Calculated properties

Mn$_2$SiMoO$_7$ (Cm) was studied in PET-OMat-S (machine-learned potential), where its lowest optical phonon at the zone centre (negative if imaginary) equals 84.69 cm⁻¹.

CaCdO2 (P4/mmm) (+3.6% biaxial strain in the (001) plane, other dimensions held) was studied in PBE, where its lowest optical phonon at the zone centre (negative if imaginary) equals 102.8 cm⁻¹.

CdZnSe2 (R3m) (+3% biaxial strain in the (0001) plane, other dimensions held) was studied in PET-OMAD-S+D3(BJ) (machine-learned potential), where its lowest optical phonon at the zone centre (negative if imaginary) equals 43.71 cm⁻¹.

LaHfNO$_2$ (Imma) was studied in SevenNet-l3i5 (machine-learned potential), where its lowest optical phonon at the zone centre (negative if imaginary) equals -105.1 cm⁻¹.